First-principles data

monoclinic CsH4AlO2F4 (C2/c, No. 15), point defect Al_{i}^{×}, simulation box of 24 atoms
functional: MS1
net μ_spin per cell: 1 μB

η-carbide-type Ti4Cu2O, point defect Co_{Cu}, substituted fraction x = 1/8
functional: r²SCAN
unit-cell parameter a: 11.38 Å
average of the 12 shortest interatomic distances from the doping site: 2.683 Å
relative change in mean atomic volume: -0.350 %

hexagonal NbW3S6Se2 (P-6m2, No. 187)
functional: vdW-DF3-opt1
density of electronic states g(E) within roughly 0.4 eV on either side of the Fermi level: 0.232 states/eV per atom

monoclinic CrMo2C2 (C2/m, No. 12)
functional: HSE06
total magnetic moment per atom: 0.4 μ_B/atom

Rb2CdZn2S4 (C2/m)
functional: PET-OMat-S+D3(BJ) (machine-learned potential)
isotropic shear modulus μ (Hill approximation): 16.93 GPa
VRH Young's modulus: 43.77 GPa
VRH Poisson's ratio: 0.292
longitudinal sound velocity v_l (polycrystalline): 3.711 km/s
speed of sound (shear waves, polycrystal): 2.010 km/s
Debye temperature derived from elastic moduli: 231.9 K

M-type GdTaO4 (110) surface, film 9.6 angstroms in thickness
functional: HSE06
calculated VBM–CBM gap: 5.1 eV

tetragonal K3FeO2 (P41212, No. 92)
functional: WC
highest spin magnetic moment among all atomic sites: 2.731 μB

Mg3La (P63/mmc), (0001) surface, 10.5 Å film
functional: GGA-PBEsol
calculated VBM–CBM gap: 0.0 eV
experimental value: bulk Mg3La (Fm-3m): band gap = 0 eV (a metal, no gap)

cubic MgPtCuIn (F-43m, No. 216), point defect Ni_{Cu}, substituted fraction x = 1/8
functional: r²SCAN
unit-cell parameter a: 6.368 Å
average of the 8 shortest interatomic distances from the doping site: 2.732 Å
relative change in mean atomic volume: -0.461 %

CaSnO3 (R-3), Mo substituting for Ca, 1 in 8
functional: r²SCAN
remark: doubtful: the moment doesn't fit the electron count, so bands are partly filled on this k-mesh
net μ_spin per cell: 2.963 μB
highest spin magnetic moment among all atomic sites: 2.001 μB

K2Li2ThS4 (C2/m), (010) surface, 4.1 Å film
functional: HSE06
ionization potential: 5.4 eV

monoclinic Rb2HOBr (010) surface (P21/m, No. 11), film 11.0 angstroms in thickness
functional: LDA
ionization potential: 4.7 eV

monoclinic Rb3As2 (110) surface (C2/c, No. 15), film 18.9 angstroms in thickness
functional: GGA-PBEsol
surface energy: 0.2 J m-2

Co3AuSb12 (R-3), neutral Au-on-Sb antisite (next to 2 Co), 32-atom cell
functional: r²SCAN+rVV10
density of electronic states g(E) within roughly 0.4 eV on either side of the Fermi level: 0.329 states/eV per atom

monoclinic ScO2 (C2/m, No. 12), point defect Se_{O} (next to 4 Sc), substituted fraction x = 1/16
functional: r²SCAN
ΔE_sub: 6.5 eV

tetragonal MoPt6Pd (P4/mmm, No. 123)
functional: r²SCAN
unit-cell parameter a: 3.930 Å
c lattice constant: 7.857 Å

monoclinic Mg4CuGa (C2/c, No. 15)
functional: LDA
density of electronic states g(E) within roughly 0.4 eV on either side of the Fermi level: 0.385 states/eV per atom

rutile WO2 (101) surface (P42/mnm, No. 136), film 9.4 angstroms in thickness
functional: r²SCAN
remark: doubtful: the cells may differ in a second way, such as a distortion that only some of them made, so their differences needn't come from the stated change
surface energy: 1.1 J m-2

rhombohedral CuP2BiSe6 (R-3, No. 148), nanosheet, 1 layer thick
functional: r²SCAN+D3(BJ)
cleavage energy E_cl: 0.3 J m-2

Sn2S3Te, sheet
functional: r²SCAN+SOC
remark: doubtful
conduction band minimum below the vacuum level: 5.7 eV

orthorhombic Mg5Pt6In (Immm, No. 71)
functional: SevenNet-l3i5 (machine-learned potential)
V/N: 16 Å^3/atom

tetragonal LaRhPdP2 (100) surface (P4/nmm, No. 129), film 6.3 angstroms in thickness
functional: r²SCAN
average distance from each atom to its closest neighbor: 2.506 Å
separation of the film's two opposite outermost atomic planes: 4.588 Å
closest atom–atom distance: 2.277 Å

rhombohedral PbSnSSe (R3m, No. 160), point defect V_{S}^{×} (next to 6 Pb), 32-site supercell, all Δμ = 0 relative to the elemental phases
functional: HSE06
remark: doubtful: it includes the strain energy of another functional's geometry
formation energy: 2.0 eV

orthorhombic Cs2AuBi (Cmcm, No. 63), point defect Bi_{Au}^{×}, 32-site supercell, all Δμ = 0 relative to the elemental phases
functional: PET-OMat-S (machine-learned potential)
remark: doubtful
formation energy: 0.9 eV